A Hᵢ-Y_Al pair in aluminum nitride (AlN) (charge +1, Cs symmetry, atom: the defect's H, with 1 N as neighbours) was studied in r2SCAN meta-GGA, where its distance H···N (to the nearest acceptor that the N-H faces) equals 2.11 Å, its distance N···N (to the nearest acceptor that the N-H faces) equals 2.79 Å and its angle N-H···N (to the nearest acceptor that the N-H faces) equals 122 degrees.